Simulation summary

Within HSE06, the (100) facet of Hf2Co2In intermetallic (No. 127) (10.6 Å slab) is found to have a density of electronic states g(E) within roughly 0.2 eV on either side of the Fermi level of 0.433 states/eV per atom.